With r2SCAN+rVV10 and r2SCAN, we obtain for HgCd2SeS2 (space group Cmc21) an average ħω_LO of 25 meV.
With r2SCAN meta-GGA, we obtain for Ho3TaO7 (space group C2221) an average ħω_LO of 71 meV.